Simulation summary

Crystal & Symmetry & System & Functional & Remark & Result \\
\hline
ZrTiCu2 & Cm & - & r2SCAN & - & DOS near E$_{F}$ (about ±0.4 eV) 0.959 states/eV per atom \\
NbHfS$_{4}$ & P$\bar{3}$m1 & substitutional nitrogen on the sulfur site (next to 3 Hf), doped with 25% nitrogen & r2SCAN+rVV10 & - & DOS near E$_{F}$ (about ±0.4 eV) 0.561 states/eV per atom \\
TaMoSe2Te2 & P3m1 & under +1.2% of biaxial strain in the (0001) plane & PBE & - & DOS near E$_{F}$ (about ±0.4 eV) 0.407 states/eV per atom \\
Ta$_{2}$ZrC$_{3}$ & P$\bar{3}$m1 & - & PW91 & - & DOS near E$_{F}$ (about ±0.4 eV) 0.296 states/eV per atom \\
CoTiSi & Pnma & - & LDA & - & DOS near E$_{F}$ (about ±0.4 eV) 0.770 states/eV per atom \\
tungsten mononitride & P6$_{3}$mc & - & PBE & - & DOS near E$_{F}$ (about ±0.4 eV) 0.681 states/eV per atom \\
HfWS$_{2}$Se$_{2}$ & P3m1 & - & LAK & - & DOS near E$_{F}$ (about ±0.4 eV) 0.139 states/eV per atom \\
Ta3WMo3 & R3m & neutral Ta vacancy (site 3 of 3), 28-atom cell & PBEsol & - & DOS near E$_{F}$ (about ±0.4 eV) 0.701 states/eV per atom \\
Ge$_{7}$C & P$\bar{3}$m1 & neutral missing germanium atom (site 5 of 7), 48 atoms per supercell & GFN1-xTB (tight binding) & - & DOS near E$_{F}$ (about ±0.4 eV) 0.224 states/eV per atom \\
VCo4Ni3Si4 & Pm & - & PBEsol & - & DOS near E$_{F}$ (about ±0.4 eV) 0.815 states/eV per atom \\
Zr$_{2}$HfN$_{3}$ & P$\bar{3}$m1 & substitutional niobium on the zirconium site (site 2 of 3), doped with 8.33% niobium & LDA & - & DOS near E$_{F}$ (about ±0.4 eV) 0.317 states/eV per atom \\
fluorite-type nickel disilicide & - & substitutional arsenic on the silicon site, 1 of 16 replaced & r2SCAN & - & DOS near E$_{F}$ (about ±0.4 eV) 0.266 states/eV per atom \\
TiZrN$_{2}$ & Amm2 & neutral missing titanium atom (site 1 of 3), 24 atoms per supercell & r2SCAN & - & DOS near E$_{F}$ (about ±0.4 eV) 0.314 states/eV per atom \\
AlRu$_{3}$YSi & P$\bar{6}$m2 & - & PBE & - & DOS near E$_{F}$ (about ±0.4 eV) 0.934 states/eV per atom \\
HfTi$_{2}$CN$_{2}$ & Imm2 & substitutional zirconium on the titanium site (site 2 of 2), 1 of 10 replaced & PBE & - & DOS near E$_{F}$ (about ±0.4 eV) 0.342 states/eV per atom \\
NbHfN$_{2}$ & P3m1 & substitutional titanium on the hafnium site, 1 of 9 replaced & PBE & - & DOS near E$_{F}$ (about ±0.4 eV) 0.360 states/eV per atom \\
cesium monosilicide & Cmcm & neutral boron interstitial, 36 atoms per supercell & PBEsol & doubtful & DOS near E$_{F}$ (about ±0.4 eV) 0.450 states/eV per atom \\
In$_{7}$Pt$_{3}$ & Im$\bar{3}$m & neutral platinum antisite on the indium site (7-fold site), 40 atoms per supercell & MS2 & - & DOS near E$_{F}$ (about ±0.4 eV) 0.333 states/eV per atom \\
cubic spinel V$_{2}$CoO$_{4}$ & - & neutral lithium interstitial, 28 atoms per supercell & r2SCAN & - & DOS near E$_{F}$ (about ±0.4 eV) 0.496 states/eV per atom; spin polarisation in the vicinity of the Fermi level 56.92 %; largest atomic spin magnetic moment 2.374 Bohr magnetons \\
Sn$_{3}$SiGe$_{4}$ & P$\bar{4}$3m & neutral silicon antisite on the tin site, 32 atoms per supercell & rev-vdW-DF2 & - & DOS near E$_{F}$ (about ±0.4 eV) 0.069 states/eV per atom \\
ReRuB4 & P-6m2 & - & LDA & - & DOS near E$_{F}$ (about ±0.4 eV) 0.203 states/eV per atom \\
MoWN$_{2}$ & P6$_{3}$/mmc & substitutional carbon on the nitrogen site, 1 of 16 replaced & PBEsol & - & DOS near E$_{F}$ (about ±0.4 eV) 0.369 states/eV per atom \\
Mo$_{2}$W & C2/m & - & PBE & - & DOS near E$_{F}$ (about ±0.4 eV) 0.576 states/eV per atom \\
Hf$_{3}$CN$_{2}$ & P$\bar{3}$m1 & substitutional oxygen on the nitrogen site, 1 of 8 replaced & r2SCAN & - & DOS near E$_{F}$ (about ±0.4 eV) 0.255 states/eV per atom \\